Simulation summary

* (100)-oriented Cu₃In surface (I4/mmm), 3.8 Å thin film: DFT-HSE06 (remark: doubtful: it includes the strain energy of another functional's geometry) specific surface energy 1.10 J/m²
* BaNi3 (R-3m), (11-20) surface, 10.2 Å film: DFT-HSE06 (remark: doubtful: it includes the strain energy of another functional's geometry) specific surface energy 1.06 J/m²
* (110)-oriented Zr₂Pd₂AlSb surface (I4̄2d), 8.8 Å thin film: DFT-r2SCAN specific surface energy 1.79 J/m²
* ZrPd2Sb (P63/mmc), (10-10) surface, 11.5 Å film: HSE03 (remark: doubtful: it includes the strain energy of another functional's geometry) specific surface energy 1.54 J/m²
* HgSnBi2 (R-3m), (11-20) surface, 6.6 Å film: rev-vdW-DF2 specific surface energy 0.45 J/m²
* CdHg3Se2Te2 (R3m), (11-20) surface, 6.7 Å film: MACE-MPA-0 (machine-learned potential) specific surface energy 0.13 J/m²
* Fe2PtPdNi2 (P4/mmm), (110) surface, 7.4 Å film: HISS (remark: doubtful: it includes the strain energy of another functional's geometry) specific surface energy 1.49 J/m²
* (110)-oriented PdAgZn₂ surface (Fm3̄m), 8.7 Å thin film: TM (remark: doubtful: it includes the strain energy of another functional's geometry) specific surface energy 1.45 J/m²